Computed values

Q: What does GGA-PBEsol give for N at the Ir/β-Si3N4 coincidence phase boundary, (111) plane of Ir against (0001) plane of β-Si3N4 (one solute atom per 1.60 nm², matched at 25:3 surface cells, rotated by 30°, Si3N4 strained by 3.2% and 3.2%) (remark: the same calculation in r2SCAN missed its lab check; an idealized interface, with no sites tried inside the Si3N4)?
A: The Rice-Wang ΔW_sep per solute, solute retained on the cleaved Ir surface (< 0 embrittling) is -0.83 eV.

Q: What does GGA-PBEsol give for Bi segregated at the Σ3 (111)[1-10] symmetric tilt grain boundary in fcc Cu (one solute atom per 0.66 nm²) (remark: only its sign in r2SCAN was checked against measurements)?
A: The Rice-Wang ΔW_sep per solute, most favorable free-surface site on either side of the fracture (< 0 embrittling) is -2.65 eV.

Task: estimate the r²SCAN result for Cu at the Σ11 (113)[1-10] symmetric tilt grain boundary in fcc Ir (one solute atom per 0.86 nm²) (remark: only its sign was checked against measurements).
Answer: Rice-Wang ΔW_sep per solute, most favorable free-surface site on either side of the fracture (< 0 embrittling) -0.68 eV and change in work of separation per unit area (solute at its most stable site on either fracture surface) -0.13 J/m2

Q: What does r²SCAN give for Ti at the Mo(110)/Ru(0001) coincidence interface (one solute atom per 1.05 nm², matched at 15:16 surface cells, rotated by 24.7°, Ru strained by 3% and 0.9%) (remark: this method missed its lab check; an idealized interface, with no sites tried inside the Ru)?
A: The Rice-Wang ΔW_sep per solute, solute retained on the cleaved Ru surface (< 0 embrittling) is 0.17 eV and the change in the Griffith work of interfacial separation due to the solute (solute on the Ru fracture surface) is 0.03 J/m2.

Q: What does GGA-PBEsol give for S solute at the Σ7(321)[-111] STGB of fcc Rh (one solute atom per 0.81 nm²) (remark: only its sign in r2SCAN was checked against measurements; a lower, rearranged form isn't counted)?
A: The free-surface minus interface segregation energy per solute atom (Rice-Wang, negative = embrittling), with the solute at its as-cleaved surface site is -1.91 eV.

Q: What does GGA-PBEsol give for Si-for-Ni substitution at the Σ9 (221)[1-10] STGB of CsCl-type NiAl (one solute atom per 0.74 nm²) (remark: not checked against measurements; the cut leaves faces that lie above the crystal's plain ones)?
A: The free-surface minus interface segregation energy per solute atom (Rice-Wang, negative = embrittling), with the solute at its as-cleaved surface site is -1.06 eV.

Task: estimate the RPBE result for N at the [1-10] Σ19 (116) symmetric tilt grain boundary in bcc Mo (one solute atom per 0.61 nm²) (remark: only its sign in r2SCAN was checked against measurements).
Answer: free-surface minus interface segregation energy per solute atom (Rice-Wang, negative = embrittling), with the solute at its as-cleaved surface site -0.53 eV

Task: estimate the r²SCAN result for C interstitial solute at the Sigma 3 (111) symmetric tilt grain boundary with [1-10] tilt axis in CsCl-type RuAl (one solute atom per 0.62 nm²) (remark: not checked against measurements; the fracture surfaces are metastable).
Answer: Rice-Wang ΔW_sep per solute, most favorable free-surface site on either side of the fracture (< 0 embrittling) -1.86 eV, change in work of separation per unit area (solute at its most stable site on either fracture surface) -0.48 J/m2 and free surface segregation energy E_seg (bulk RuAl interstitial reference, solute in its lowest-energy site on either fracture surface, exothermic negative) -1.45 eV

Q: What does r²SCAN give for Ge at the Σ7 (21-30)[0001] symmetric tilt grain boundary in hcp Ru (one solute atom per 0.61 nm²) (remark: only its sign was checked against measurements; the host has moments that may be an artifact)?
A: The free-surface minus interface segregation energy per solute atom (Rice-Wang, negative = embrittling), with the solute at its as-cleaved surface site is -1.04 eV and the ΔW_sep per unit area, no solute redistribution after cleavage is -0.27 J/m2.

Task: estimate the RPBE result for theta-phase CuAl2, (101)[010] symmetric tilt GB, Zn on Cu site (one solute atom per 0.92 nm²) (remark: not checked against measurements; a lower structure of the clean boundary exists).
Answer: Rice-Wang ΔW_sep per solute, most favorable free-surface site on either side of the fracture (< 0 embrittling) -0.44 eV

Q: What does GGA-PBEsol give for substitution of Si by Sb at the coincidence interface formed by the Si-terminated (111) surface of CoSi2 and the (0001) surface of Ru (one solute atom per 0.86 nm², matched at 7:13 surface cells, rotated by 5.2°, Ru strained by 2% and 2%) (remark: the same calculation in r2SCAN missed its lab check; an idealized interface, with no sites tried inside the Ru; the conductor would break within itself first)?
A: The effect of solute on work of separation, per solute atom, Rice-Wang (positive = cohesion-enhancing, negative = embrittling), CoSi2-side fracture surface carrying the solute is -1.85 eV.

Task: estimate the GGA-PBEsol result for Ni at the coincidence interface of Cu(111) with N-terminated WC-type TaN(0001) (one solute atom per 0.66 nm², matched at 4:3 surface cells, rotated by 30°, TaN strained by -0.6% and -0.6%) (remark: the same calculation in r2SCAN missed its lab check; an idealized interface, with no sites tried inside the TaN; the fracture surfaces are metastable).
Answer: effect of solute on work of separation, per solute atom, Rice-Wang (positive = cohesion-enhancing, negative = embrittling), TaN-side fracture surface carrying the solute 0.11 eV

Task: estimate the r²SCAN result for Cd at the Σ5 symmetric tilt grain boundary on the (210) plane with [001] tilt axis in fcc Al (one solute atom per 0.89 nm²) (remark: only its sign was checked against measurements).
Answer: Rice-Wang ΔW_sep per solute, most favorable free-surface site on either side of the fracture (< 0 embrittling) -0.33 eV and change in work of separation per unit area (solute at its most stable site on either fracture surface) -0.06 J/m2

Q: What does RPBE give for Ag at the coincidence interface of Ru(0001) with β-Si3N4(0001) (one solute atom per 1.58 nm², matched at 25:3 surface cells, rotated by 30°, Si3N4 strained by 2.6% and 2.6%) (remark: the same calculation in r2SCAN missed its lab check; an idealized interface, with no sites tried inside the Si3N4; includes a transfer of charge that parted faces wouldn't have)?
A: The effect of solute on work of separation, per solute atom, Rice-Wang (positive = cohesion-enhancing, negative = embrittling), Si3N4-side fracture surface carrying the solute is 0.24 eV.

Q: What does r²SCAN give for interstitial N at the Σ5 (310)[001] symmetric tilt grain boundary in CsCl-type RhAl (one solute atom per 0.84 nm²) (remark: not checked against measurements)?
A: The free-surface minus interface segregation energy per solute atom (Rice-Wang, negative = embrittling), with the solute at its as-cleaved surface site is 0.53 eV, the ΔW_sep per unit area, no solute redistribution after cleavage is 0.10 J/m2 and the EFS^seg (interstitial site in bulk RhAl, solute unmoved by the cleavage, negative = binding) is -2.23 eV.

Task: estimate the RPBE result for Ni on the Ti site at the (011) twin boundary in C54 TiSi2 (one solute atom per 1.13 nm², with a the shortest axis and c the longest) (remark: not checked against measurements).
Answer: Rice-Wang ΔW_sep per solute, most favorable free-surface site on either side of the fracture (< 0 embrittling) -1.48 eV

Task: estimate the r²SCAN result for Co-for-Mo substitution at the (112)[1-10] symmetric tilt grain boundary in MoSi2 with the C11b structure (one solute atom per 0.82 nm²) (remark: not checked against measurements).
Answer: free-surface minus interface segregation energy per solute atom (Rice-Wang, negative = embrittling), with the solute at its as-cleaved surface site -1.40 eV, ΔW_sep per unit area, no solute redistribution after cleavage -0.27 J/m2 and surface binding energy of the solute with respect to a substitutional site in bulk MoSi2, solute left in place on cleavage, negative for binding -1.97 eV

Task: estimate the RPBE result for C at the coincidence interface of Cu(111) with C-terminated 3C-SiC(-1-1-1) (one solute atom per 0.72 nm², matched at 13:9 surface cells, rotated by 13.9°, SiC strained by -1.4% and -1.4%) (remark: the same calculation in r2SCAN missed its lab check; an idealized interface, with no sites tried inside the SiC; includes a transfer of charge that parted faces wouldn't have).
Answer: effect of solute on work of separation, per solute atom, Rice-Wang (positive = cohesion-enhancing, negative = embrittling), SiC-side fracture surface carrying the solute -0.41 eV

Task: estimate the RPBE result for Te at the Σ5 (210)[001] symmetric tilt grain boundary in fcc Ag (one solute atom per 0.75 nm²) (remark: only its sign in r2SCAN was checked against measurements).
Answer: Rice-Wang ΔW_sep per solute, most favorable free-surface site on either side of the fracture (< 0 embrittling) -0.91 eV

Task: estimate the r²SCAN result for Mn at the Mo(110)/TaN(0001) coincidence interface with Ta-terminated WC-type TaN (one solute atom per 1.05 nm², matched at 15:14 surface cells, rotated by 0.4°, TaN strained by 1.4% and -0.7%) (remark: this method missed its lab check; an idealized interface, with no sites tried inside the TaN; the host has moments that may be an artifact).
Answer: effect of solute on work of separation, per solute atom, Rice-Wang (positive = cohesion-enhancing, negative = embrittling), TaN-side fracture surface carrying the solute -0.40 eV and segregation-induced change in W_sep per unit area (solute staying on the TaN fracture surface) -0.06 J/m2

Task: estimate the RPBE result for interstitial N at the coincidence interface of Al-terminated θ-CuAl2(001) with TiN(001) (one solute atom per 0.72 nm², matched at 1:4 surface cells, rotated by 0°, TiN strained by 0.3% and 0.3%) (remark: the same calculation in r2SCAN missed its lab check; an idealized interface, with no sites tried inside the TiN).
Answer: effect of solute on work of separation, per solute atom, Rice-Wang (positive = cohesion-enhancing, negative = embrittling), TiN-side fracture surface carrying the solute 2.02 eV

Q: What does rev-vdW-DF2 give for interstitial C at the coincidence interface of Al-terminated θ-CuAl2(001) with two sheets of graphene (one solute atom per 1.08 nm², matched at 3:20 surface cells, rotated by 15°, graphene strained by 3.5% and -0.4%) (remark: the same calculation in r2SCAN missed its lab check; an idealized interface, with no sites tried inside the graphene)?
A: The change in ideal cleavage energy per impurity atom with the impurity staying on graphene (Rice–Wang, negative if weakening) is 4.66 eV.

Q: What does r²SCAN give for Mn at the coincidence interface of Cu(111) with W(110) (one solute atom per 1.11 nm², matched at 10:8 surface cells, rotated by 5.3°, W strained by -0.3% and -2.3%) (remark: this method missed its lab check; an idealized interface, with no sites tried inside the W; the conductor would break within itself first)?
A: The Rice-Wang ΔW_sep per solute, solute retained on the cleaved Cu surface (< 0 embrittling) is 0.01 eV and the change in the Griffith work of interfacial separation due to the solute (solute on the Cu fracture surface) is 0.00 J/m2.

Q: What does r²SCAN give for P substituting for Co at the coincidence interface of Si-terminated CoSi2(111) with N-terminated WC-type TaN(0001) (one solute atom per 0.86 nm², matched at 7:12 surface cells, rotated by 10.9°, TaN strained by -2.2% and -2.2%) (remark: this method missed its lab check; an idealized interface, with no sites tried inside the TaN; a lower structure may exist; the clean interface may be only metastable; the conductor would break within itself first; the fracture surfaces are metastable)?
A: The effect of solute on work of separation, per solute atom, Rice-Wang (positive = cohesion-enhancing, negative = embrittling), CoSi2-side fracture surface carrying the solute is -1.01 eV and the segregation-induced change in W_sep per unit area (solute staying on the CoSi2 fracture surface) is -0.19 J/m2.